DFT results

AM05 gives InAl3P2Sb2 (Cmm2) a V/N of 25.8 A^3/atom. r²SCAN gives monoclinic CaCu₂SiSe₂Te₂ (C2) a lowest optical phonon frequency at Γ (imaginary shown as negative) of 38.92 cm^-1. mBEEF gives monoclinic MgZn₅S₂Se₂Te₂ (C2) (remark: doubtful: it includes the strain energy of another functional's geometry) an enthalpy of mixing ΔH_mix from the Imm2 end members Mg₃SSeTe and Zn₃SSeTe of -11.49 meV/atom. r²SCAN predicts that tetragonal CdPbP₂ (I4̄2d) has a V/N of 27.1 A^3/atom. rVV10 predicts that Sn4Si3GeSe12 (P1) has a ΔEf of -0.38 eV/atom. PBEsol predicts that SrPtAuZn (R3m) has a V/N of 22.0 A^3/atom. HSE06 predicts that orthorhombic Ba₂Br₅ (Ibam) (-1.5% biaxial strain in the (001) plane) has a V/N of 32.5 A^3/atom. HSE06 gives tetragonal iridium (I4/mmm) a calculated bandgap energy of 0.00 eV. In the lab, Ir (phase not stated) shows a band gap of 0 eV (metallic, no gap).